DFT results

orthorhombic TiLiNO [Pmmn, no. 59] by BLYP → volume 10 Å3/atom
tetragonal V2LuYO8 [I-4m2, no. 119] by CHGNet 0.3.0 (machine-learned potential) → volume 13 Å3/atom
TaNbAsP [Pc] by DFT-r2SCAN → volume 17 Å3/atom
BaSr2Au3O6 [C2/m] by DFT-r2SCAN → volume 21 Å3/atom